First-principles data

| Formula | Space group | Theory | Result |
|---|---|---|---|
| Fe-Ni-Pd compound Fe2NiPd9 | P4/mmm | r²SCAN | nearest-neighbour bond length d(Fe–Pd) 2.69 Å; nearest-neighbour bond length d(Ni–Pd) 2.72 Å; nearest-neighbour Pd–Pd distance 2.72 Å |
| ordered Cs1.5Na0.5ZnF4 | P-3m1 | r²SCAN | nearest-neighbour bond length d(Zn–F) 1.85 Å; nearest-neighbour bond length d(Na–F) 2.32 Å; nearest-neighbour bond length d(Cs–F) 2.82 Å |
| lanthanum ruthenium gallium germanide (La3RuGa3Ge2) | P-62m | r²SCAN | nearest-neighbour bond length d(Ru–Ga) 2.72 Å; nearest-neighbour bond length d(La–Ru) 2.92 Å; nearest-neighbour bond length d(Ga–Ge) 2.93 Å |
| ordered LaNiSb0.5P0.5 | P-6m2 | r²SCAN | nearest-neighbour bond length d(Ni–P) 2.43 Å; nearest-neighbour bond length d(Ni–Sb) 2.43 Å; nearest-neighbour bond length d(La–Ni) 3.12 Å |
| Ca-Ag-In compound CaAg6In6 | Immm | r²SCAN | nearest-neighbour Ag–Ag distance 2.86 Å; nearest-neighbour bond length d(Ag–In) 2.88 Å; nearest-neighbour In–In distance 2.96 Å; nearest-neighbour bond length d(Ca–In) 3.35 Å |
| chromium vanadium chloride (CrVCl4) | C2/c | r2SCAN+U | nearest-neighbour bond length d(Cr–Cl) 2.39 Å; nearest-neighbour bond length d(V–Cl) 2.49 Å |
| Ti3SeBr7 | P3 | r2SCAN+U+rVV10 | nearest-neighbour bond length d(Ti–Br) 2.55 Å; nearest-neighbour bond length d(Ti–Se) 2.55 Å |
| Mg-Au-Zn-Ga compound MgAu2ZnGa | P3m1 | r²SCAN | nearest-neighbour bond length d(Au–Ga) 2.52 Å; nearest-neighbour bond length d(Au–Zn) 2.54 Å; nearest-neighbour bond length d(Mg–Au) 2.73 Å |
| potassium cadmium silicide (K2CdSi) | Cmcm | r²SCAN | nearest-neighbour bond length d(Cd–Si) 2.55 Å; nearest-neighbour K–K distance 3.56 Å |
| Mn-Au-In compound MnAu3In | P21/m | r²SCAN | nearest-neighbour bond length d(Mn–Au) 2.79 Å; nearest-neighbour bond length d(Au–In) 2.84 Å |
| Heusler SnZrPd2 | - | r²SCAN | nearest-neighbour bond length d(Pd–Sn) 2.85 Å; nearest-neighbour bond length d(Pd–Zr) 2.85 Å |
| Li3FeCO7P | P21/m | r2SCAN+U | nearest-neighbour bond length d(C–O) 1.28 Å; nearest-neighbour bond length d(P–O) 1.52 Å; nearest-neighbour bond length d(Li–O) 1.86 Å; nearest-neighbour bond length d(Fe–O) 2.00 Å |
| Ca-Mg-Zn compound CaMg2Zn6 | P6/mmm | r²SCAN | nearest-neighbour Zn–Zn distance 2.47 Å; nearest-neighbour bond length d(Mg–Zn) 3.00 Å; nearest-neighbour bond length d(Ca–Zn) 3.05 Å |
| Ba2Pt3Si5 | Ibam | r²SCAN | nearest-neighbour bond length d(Pt–Si) 2.46 Å; nearest-neighbour bond length d(Ba–Si) 3.30 Å |
| cerium cobalt zirconium sulfide (Ce2CoZrS5) | Cmc21 | r²SCAN | nearest-neighbour bond length d(Co–S) 2.26 Å; nearest-neighbour bond length d(Zr–S) 2.48 Å; nearest-neighbour bond length d(Ce–S) 2.87 Å |
| CrPd6Au5 | P2/m | r²SCAN | nearest-neighbour bond length d(Cr–Pd) 2.77 Å; nearest-neighbour bond length d(Pd–Au) 2.78 Å |